DFT results

calcium hydride fluoride (CaHF) in P4222, #93 / HSE06+BSE / median optical transition energy: 7.175 eV
BNH5I in Cmc21, #36 / HLE17 / median optical transition energy: 9.125 eV
SrCuSeF in P4/nmm, #129 / MS2 / median optical transition energy: 5.761 eV
BaNiCl6 in R-3m, #166 / BEEF-vdW / median optical transition energy: 1.365 eV
RbMgBiCl6 in P312, #149 / HSE06+BSE / median optical transition energy: 7.418 eV
selenium trioxide (SeO3) in P-421c, #114 / r²SCAN / median optical transition energy: 8.164 eV
HfSn4S4Se6 in P3m1, #156, +2% biaxial strain in the (0001) plane, other dimensions held / r²SCAN+D3(BJ) / median optical transition energy: 4.877 eV / ΔE vs. the undeformed cell: 8.942 meV/atom / average in-plane stress (tensile positive): 2.841 GPa
yttrium scandate (YScO3) in Pnma, #62, +1% uniaxial strain along [100] / PBEsol / median optical transition energy: 8.114 eV / ΔE vs. the undeformed cell: 0.918 meV/atom / longitudinal stress in uniaxial tension (+) or compression (−): 2.576 GPa